Calculated properties

| Compound | System | Method | Remark | Mean length of the stretching bonds [Å] | Cartesian force constant between the bond's two atoms (along the bond) [eV/Å²] | Share of the named motion in the band [%] |
|---|---|---|---|---|---|---|
| α-cristobalite SiO₂(101) surface with 4.9 single silanol groups per nm² | band of the symmetric C-H stretch of CH2 bonded to two C (mixed with the C-H stretch of CH bonded to two C and Ir; the higher in wavenumber of 2 such; 2 modes per cell) at the reacting site after the step O-H* + Ir(EtCp)(cod) → O-Ir(cod)* + EtCpH (cod = 1,5-cyclooctadiene), computational cell 1.6 nm² in area | r2SCAN+rVV10 | the product may have lower forms | 1.094 | 29.4 | 78 |